First-principles data

gaseous GaCl(OH)2, name: chlorodihydroxogallium; binary-encounter-Bethe (BEB) theory on G0W0 levels//ωB97X-D3(BJ) (remark: not checked against measurements); total ionisation cross section σ_ion for 200 eV electrons 8.27 Å²; total ionisation cross section σ_ion for 500 eV electrons 5.27 Å²; total ionisation cross section σ_ion for 1000 eV electrons 3.34 Å²
H_i near the SiO2/GaN(1-100) interface, 2.9 Å into the amorphous SiO2 from interface 2, bonded to 1 O at charge +1, bonded to 2 Ga at charge -1; TASK (remark: one site in one model; shallow levels aren't counted; its depth differs with its charge); q (E_VBM ≤ EF ≤ E_CBM, GaN) 1 e
atomic Al adsorbed on Al/Ir-terminated IrAl(110) precovered with 3.9 Al per nm², 1.02 nm² cell; RPBE//rev-vdW-DF2 (remark: the same calculation in rev-vdW-DF2 missed its lab check on clean surfaces); formation energy relative to Al(s) -0.16 eV; ΔE_ads relative to the clean surface (positive = weaker adsorption) 0.51 eV
[WF3(OH)3]2- (solvent: water), octahedral, triplet; ωB97M-V/SMD//B3LYP-D4 with 12 explicit outer waters; total IAO charge on the outer water molecules -0.54 e
Si(001)-(2×1):H surface (termination intact outside the sites involved), band of the antisymmetric N-H stretch of NH2 bonded to Ge (one mode per cell) at the reacting site after the step NH3(g) → NH2* + H* (at the two atoms of one dimer (bare Ge and bare Ge)), 2.4 nm² cell; r2SCAN+rVV10 (remark: not checked against measurements; the product may have lower forms); per-cell infrared absorption intensity for light polarized normal to the surface 0.0 km/mol
amorphous phase of In-Ga-Zn-O with 2:1:3 cation stoichiometry, O atom (of those within 4 Å) whose 1s level changes most at an O vacancy holding one H (charge +1); HSE06 on r2SCAN geometries (remark: such values missed their lab check; a learned potential made the glass; some sites include a lasting rearrangement of the glass); ¹⁷O C_Q magnitude (mean of 21 sites) 2.93 MHz; smallest absolute ¹⁷O quadrupole coupling constant C_Q among 21 sites 1.01 MHz; largest absolute ¹⁷O quadrupole coupling constant C_Q among 21 sites 5.85 MHz; 1σ width of the distribution of oxygen-17 quadrupolar coupling (C_Q) magnitudes over 21 sites 1.39 MHz
bare MgO(100), ordered monolayer of the amine C18H39N (R-NH2 → RNH2*, R = octadecyl), 4.55 molecules per nm², 2 per cell; rev-vdW-DF2; n(gauche) for the tail bonds 0 per cell; number of adsorbate–surface bonds averaged over the molecules 1 per molecule; average N–Mg bond length (molecule–surface) 2.33 Å
decomposition of surface-bound SiHSi to surface-bound SiH and silicon adatom on Rh(100); r2SCAN+rVV10//rev-vdW-DF2 (remark: not checked against measurements; an adsorbate has partly split); reaction energy relative to isolated adsorbed species, without coadsorbate interactions -0.14 eV